Compound & Case & Method & Mean length of the Pb atom's bonds to the host (as an adatom) [Å] & Mean length of the Pb atom's bonds to the host (in the top layer) [Å] \\
\hline
clean Si(001)-2×1, strained by +1.5% in its plane & reaction Pb (adatom) + Si (top layer) → Pb (top layer) + Si (adatom) (incorporation of an adatom), 2.44 nm² cell & r2SCAN+rVV10 & 2.94 & 2.77 \\